Simulation summary

| Formula | Symmetry | Functional | Result |
|---|---|---|---|
| Ruddlesden-Popper Sr3Fe2O6(100) surface | - | r2SCAN+U | E_surf 0.96 J m-2 |
| AgInZrF8 | No. 9 | r2SCAN | bulk modulus B 61 GPa |